Compound & System & Theory & Tantalum–silicon separation for the 4th closest Si in the combined coordination environment of Ta and its unrelaxed site [Å] & Ta–Si stretching force constant for the 4th nearest Si among the neighbors of Ta and of its initial site [eV/Å²] \\
\hline
4H-silicon carbide & Ta substitutional on C, polytype 4H, site C(k), defect charge +3, Ta off-site after relaxation, similar to interstitial + adjacent vacancy & DFT-r2SCAN & 3.13 & 0.0 \\